Simulation summary

transition-state theory on r2SCAN+rVV10 run on clean tungsten (110) surface, reaction Hf(MeCp)2Me2 → C14H19Hf* + H* (by C-H scission; Hf(MeCp)2Me2 = dimethylbis(methylcyclopentadienyl)hafnium) at a full inhibitor layer of acetic acid (bound by AcOH → C2H3O2* + ½ H2; 7.4 per nm²), less one molecule per cell,, 1.48 nm² cell, gas at 10 Pa (remark: not checked against measurements; with estimated vibrations) finished: log10 γ (γ = reaction probability per collision) at 250 °C = -25.3
transition-state theory on r2SCAN+rVV10 run on bare cubic TaN(100), distorted, reaction Hf(NMe2)4 → C8H23HfN4* + H* (by C-H scission, on the surface's metal atoms; Hf(NMe2)4 = tetrakis(dimethylamido)hafnium) at a full inhibitor layer of ethanol (bound by EtOH → C2H5O* + ½ H2; 7.8 per nm²), less one molecule per cell,, 1.54 nm² cell, gas at 10 Pa (remark: not checked against measurements; the ideal slab's distortion is peculiar to this cell; with estimated vibrations) finished: log10 γ (γ = reaction probability per collision) at 250 °C = -29.7
transition-state theory on HSE06-D3(BJ)//r2SCAN+rVV10 run on adsorbate-free amorphous HfO2, reaction MoO2Cl2 → MoO2Cl* + Cl* at a full inhibitor layer of aniline (bound by aniline → C6H6N* + H*; 1.7 per nm²), less one molecule per cell,, 1.19 nm² cell, gas at 10 Pa (remark: not checked against measurements; an upper limit; one patch of a glass that a learned potential made; the reference layer relaxed to a lower form; with estimated vibrations) finished: log10 γ (γ = reaction probability per collision) at 400 °C = 0.0
transition-state theory on HSE06-D3(BJ)//r2SCAN+rVV10 run on a-SiO2 with an OH site density of 4.1 sites/nm², reaction [C8H17O3P]H* + MoCl5 → [C8H17O3P]MoCl4* + HCl at a full inhibitor layer of octylphosphonic acid (bound by OctPO3H2 + OH* → PC8H18O3* + H2O; 4.1 per nm²), 1.45 nm² cell, gas at 10 Pa (remark: not checked against measurements; a higher saddle may lie on the way; no saddle was found; one patch of a glass that a learned potential made; the products lie above the transition state; the slab has a lower form; with estimated vibrations) finished: log10 γ (γ = reaction probability per collision) at 400 °C = -11.0
transition-state theory on r2SCAN+rVV10 run on TiN (100), bare, reaction Ru(EtCp)2 → C14H17Ru* + H* (by C-H scission, on the surface's metal atoms; Ru(EtCp)2 = bis(ethylcyclopentadienyl)ruthenium) at a full inhibitor layer of octylphosphonic acid (bound by OctPO3H2 → PC8H18O3* + ½ H2; 5.0 per nm²), 1.78 nm² cell, gas at 10 Pa (remark: not checked against measurements; from a constrained structure, not a true saddle; with estimated vibrations) finished: log10 γ (γ = reaction probability per collision) at 250 °C = -30.6
transition-state theory on HSE06-D3(BJ)//r2SCAN+rVV10 run on a-MoO3 surface (4.1 OH nm⁻²) representing the native oxide of molybdenum, reaction Ru(tmm)(CO)3 → Ru(tmm)(CO)2* + CO (Ru(tmm)(CO)3 = tricarbonyl(trimethylenemethane)ruthenium) at a full inhibitor layer of acetic acid (bound by AcOH + OH* → C2H3O2* + H2O; 4.1 per nm²), 1.46 nm² cell, gas at 10 Pa (remark: not checked against measurements; from a constrained structure, not a true saddle; one patch of a glass that a learned potential made; the reference layer relaxed to a lower form; with estimated vibrations) finished: log10 γ (γ = reaction probability per collision) at 250 °C = -15.2
transition-state theory on r2SCAN+rVV10 run on clean molybdenum (110) surface, reaction [C4H9O3P]H* + MoF6 → [C4H9O3P]MoF5* + HF at a full inhibitor layer of butylphosphonic acid (bound by BuPO3H2 → PC4H10O3* + ½ H2; 5.9 per nm²), 1.54 nm² cell, gas at 10 Pa (remark: not checked against measurements; each molecule is taken to wait as the bound ion; from a constrained structure, not a true saddle; its electronic state is in doubt; with estimated vibrations) finished: log10 γ (γ = reaction probability per collision) at 400 °C = -24.8
transition-state theory on optB88-vdW//r2SCAN+rVV10 run on hydroxylated m-ZrO2(-111) slab carrying 4.5 bridging OH per nm², reaction MoCl5 → MoCl4* + Cl* at a full inhibitor layer of butanal (bound by butanal + H* → C4H9O*; 3.0 per nm²), less one molecule per cell,, 1.33 nm² cell, gas at 10 Pa (remark: not checked against measurements; an unconfirmed saddle; the true top may be higher; with estimated vibrations) finished: log10 γ (γ = reaction probability per collision) at 400 °C = 0.0
transition-state theory on r2SCAN+rVV10 run on non-crystalline Si3N4 with 4.3 surface NH2 and 4.3 surface NH per square nanometer, reaction [C5H7O2]* + Ru(cymene)(chd) → [C5H7O2]Ru(cymene)* + chd (Ru(cymene)(chd) = (1,3-cyclohexadiene)(p-cymene)ruthenium) at a full inhibitor layer of acetylacetone (enol) (bound by Hacac + NH2* → C5H7O2* + NH3; 3.4 per nm²), less one molecule per cell,, 1.16 nm² cell, gas at 10 Pa (remark: not checked against measurements; from a constrained structure, not a true saddle; its edge-sharing tetrahedra may be unusually reactive; one patch of a glass that a learned potential made; the products lie above the transition state; the slab has a lower form; with estimated vibrations) finished: log10 γ (γ = reaction probability per collision) at 250 °C = -23.2
transition-state theory on rev-vdW-DF2//r2SCAN+rVV10 run on clean ruthenium (0001) surface, reaction Mn(EtCp)2 → C14H17Mn* + H* (by C-H scission; Mn(EtCp)2 = bis(ethylcyclopentadienyl)manganese), 1.01 nm² cell, gas at 10 Pa (remark: this method missed its lab check on sticking probabilities; crowded by its periodic images; the gas's spin state is unsure) finished: log10 γ (γ = reaction probability per collision) at 250 °C = 0.0
transition-state theory on r2SCAN+rVV10 run on clean copper (110) surface, reaction MoO2Cl2 → MoO2Cl* + Cl*, 1.08 nm² cell, gas at 10 Pa (remark: this method missed its lab check on sticking probabilities; an upper limit; no saddle was found) finished: log10 γ (γ = reaction probability per collision) at 250 °C = 0.0
transition-state theory on optB88-vdW//r2SCAN+rVV10 run on amorphous Al2O3 with 7.2 OH per nm², reaction [C4H10O3P]* + Mo(PhEt)2 → [C4H10O3P]Mo(PhEt)* + PhEt (Mo(PhEt)2 = bis(ethylbenzene)molybdenum) at a full inhibitor layer of butylphosphonic acid (bound by BuPO3H2 + OH* → PC4H10O3* + H2O; 5.4 per nm²), less one molecule per cell,, 1.11 nm² cell, gas at 10 Pa (remark: not checked against measurements; from a constrained structure, not a true saddle; one patch of a glass that a learned potential made; the products lie above the transition state; the reference layer relaxed to a lower form; the slab has a lower form; with estimated vibrations) finished: log10 γ (γ = reaction probability per collision) at 250 °C = -19.9